Simulation summary

## the reaction CCHCHCO* → CCCHCO* + H* on Mo(110)
RPBE//rev-vdW-DF2 results
activation energy from the adsorbed reactant: 1.17 eV

## the reaction Ru(C2H5)F4* → RuF4* + C2H5* on Ru(0001)
optB88-vdW//rev-vdW-DF2 results
remark: the same calculation in rev-vdW-DF2 missed its lab check; the saddle has no imaginary mode on a rigid slab; further bonds break past the saddle
activation energy from the adsorbed reactant: 0.40 eV